Simulation summary

r2SCAN run on MgLa₃C (Pm-3m, #221) finished: electrons per atom (filled shells, La 5d) = 2.2, band centre from the Fermi level (filled shells, La 5d) = -1.20 eV, electrons per atom (filled shells, La 4f) = 0.2, band centre from the Fermi level (filled shells, La 4f) = -1.06 eV, electrons per atom (filled shells, C 2p) = 3.1, band centre from the Fermi level (filled shells, C 2p) = -1.62 eV
r2SCAN run on CuRuSrGe₂ (I-4m2, #119) finished: elastic constant (C11) = 144 GPa, elastic constant (C12) = 39.0 GPa, elastic constant (C13) = 59.3 GPa, elastic constant (C33) = 71.1 GPa, elastic constant (C44) = 58.6 GPa, elastic constant (C66) = 27.5 GPa